Simulation summary

Within r2SCAN with HSE06 band edges, Al3Ru on top of Al2O3 (remark: a learned potential made the glass; doubtful) is found to have a p-type Schottky barrier of 4.75 eV.